{"compound": "SrGe4", "space_group": "P21/m", "method": "r2SCAN+rVV10", "magnetic moment per atom [μB per atom]": 0.00}
{"compound": "hawleyite (CdS)", "system": "(211)-oriented surface", "method": "DFT (r2SCAN)", "surface energy σ [J m-2]": 0.63}
{"compound": "MgF2", "space_group": "P-62m", "method": "DFT (r2SCAN)", "magnetic moment per atom [μB per atom]": 0.00}
{"compound": "CsLi3TiS4", "space_group": "R3m", "method": "HSEsol", "mean atomic volume [Å³ per atom]": 26.1}
{"compound": "SnS2(20-21)", "space_group": "P63/mmc", "method": "r2SCAN+rVV10", "remark": "perhaps lowered by a distortion", "surface energy σ [J m-2]": 0.29}
{"compound": "Ac2CuFeO6", "space_group": "R-3", "method": "r2SCAN+U", "ρ [g/cm3]": 9.02, "energy above the convex hull of competing phases [meV/atom]": -16}
{"compound": "ordered Sn0.5Ge0.5Se", "space_group": "Pmc21", "method": "r2SCAN+rVV10", "compression modulus [GPa]": 30}
{"compound": "BaZn3O4", "space_group": "Pmc21", "method": "DFT (r2SCAN)", "heat of formation [eV per atom]": -1.86}